{"compound": "CdCu3O4", "space_group": "P3m1", "method": "HSE03", "calculated E_gap [eV]": 0.00}
{"compound": "3R-MoS2", "space_group": "R3m", "system": "-3% biaxial strain in the (0001) plane", "method": "non-SCC DFTB+LJ (tight binding)", "calculated E_gap [eV]": 2.52}
{"compound": "HfSnSeS3", "system": "sheet, +1.6% uniaxial strain in its plane, at right angles to a shortest lattice vector, other dimensions held", "method": "HSE06", "calculated E_gap [eV]": 0.93}
{"compound": "B2 ScRu", "system": "pressure: 12 GPa", "method": "PBE", "calculated E_gap [eV]": 0.00}